First-principles data

compound; theory; remark; reaction threshold energy from thermochemistry at 0 K [eV]
the gas-phase dissociative electron attachment e⁻ + B(NH3) → B⁻ + NH3; PBE0-D3(BJ)//ωB97X-D3(BJ); "not checked against measurements; the neutral has a lower form"; 0.28